transition-state theory on HSE06-D3(BJ)//r2SCAN+rVV10 predicts that the reaction SiH2Cl2(g) → SiH2Cl* + Cl* (dissociative adsorption) at two top atoms that surface each other across a trough (bare Si and bare Si) on otherwise hydrogen-covered silicon (110) surface (1.25 nm² slab cell) (remark: r2SCAN+rVV10 missed its lab check on barriers; a lower path may exist) has a log10 k (s⁻¹) for barrier crossing from the adsorbed state, 800 °C of 10.0 and a log10 k (s⁻¹) for barrier crossing from the adsorbed state, 1000 °C of 10.3.
transition-state theory on ωB97M-V//r2SCAN+rVV10 gives the reaction O-MoCl2(OH)2* + H2O → O-MoCl(OH)3* + HCl (co-reactant's ligand exchange; following O-H* + MoCl5 → O-MoCl4* + HCl and then O-MoCl4* + H2O → O-MoCl3(OH)* + HCl and then O-MoCl3(OH)* + H2O → O-MoCl2(OH)2* + HCl; the grafted Mo is bonded to one O of the surface) on silanol-terminated SiO<sub>2</sub>(101) in the α-cristobalite structure, α<sub>OH</sub> = 4.9 OH/nm² (single silanols only) (1.63 nm² slab cell) (remark: r2SCAN+rVV10 missed its lab check on barriers; a lower path may exist; other bonds change too; the products lie above the transition state) a log10 k (s⁻¹) for barrier crossing from the adsorbed state, 300 °C of 5.7 and a log10 k (s⁻¹) for barrier crossing from the adsorbed state, 400 °C of 6.7.
transition-state theory on HSE06-D3(BJ)//r2SCAN+rVV10 gives the reaction SiH2Cl2(g) → SiHCl2* + H* (dissociative adsorption) at the two atoms of one dimer (bare Si and bare Si) on clean Si(001)-(2×1) with one Ge atom in the nearest equivalent top-layer site not bonded to the reaction site (2.36 nm² slab cell) (remark: r2SCAN+rVV10 missed its lab check on barriers) a log10 k (s⁻¹) for barrier crossing from the adsorbed state, 800 °C of 10.7 and a log10 k (s⁻¹) for barrier crossing from the adsorbed state, 1000 °C of 10.9.
transition-state theory on HSE06-D3(BJ)//r2SCAN+rVV10 predicts that the etch step (*N)SiF3 + HF(g) + NH3(g) → *NH + NH3(g) + SiF4(g) (HF breaking the last Si-N back bond, with NH3 as the proton's relay; once the site has reacted with 2 HF; the site also has a dative bond) on β-Si<sub>3</sub>N<sub>4</sub>(0001) with surface densities of 6.0 NH<sub>2</sub>/nm² and 6.0 NH/nm² (lateral cell area of 1.50 nm²) (remark: r2SCAN+rVV10 missed its lab check on barriers; the reference surface relaxed to a lower form) has a log10 k (k in s⁻¹) at 25 °C, starting from the adsorbed state of -2.1, a log10 k (k in s⁻¹) at 250 °C, starting from the adsorbed state of 4.0 and a log10 k (k in s⁻¹) at 600 °C, starting from the adsorbed state of 7.3.